DFT results

Crystal & System & Method & Remark & Result \\
\hline
elementary step cyclo[CH$_2$CH$_2$CH$_2$CH$_2$CH$_2$CH$_2$CH$_2$CH$_2$]* → cyclo[CH$_2$CH$_2$CH$_2$CH$_2$CH$_2$CH$_2$CH$_2$CH]* + H* on the Ir(111) surface & - & RPBE//rev-vdW-DF2 & not checked against measurements & reaction energy (each species adsorbed separately) 0.13 eV \\
Zr substituting for Ni at the Σ9 (221)[1-10] symmetric tilt grain boundary in CsCl-type NiAl & one Zr atom per 0.25 nm² of boundary, pulled along its normal at 0 K with the lateral lattice held, 56-site bicrystal 4.0 Å across at its narrowest with boundaries 14 Å apart, strain counted from the clean bicrystal's length, tension positive & RPBE & a lower structure of the boundary may exist; a rearranged structure's, as it has already given way in part & normal stress (at 12% strain) 11.4 GPa; normal stress (at 15% strain) 13.9 GPa; normal stress (at 18% strain) 15.8 GPa; normal stress (at 19.5% strain) 16.4 GPa; normal stress (at 20.25% strain) 16.7 GPa; normal stress (at 21% strain) 11.2 GPa \\